At the r2SCAN on HSE06 geometries level, the Mg–Nb complex (Mg_Hf–Nb_Hf) in monoclinic hafnium dioxide (charge 0, spin 1/2, about C1 symmetry, nucleus: O with 3 Hf at 2.05 to 2.19 Å, 2.63 Å from the atom with the most spin) (remark: this charge is never the stable one) shows a net spin on the atom (in its Voronoi cell) of 0.081 electrons.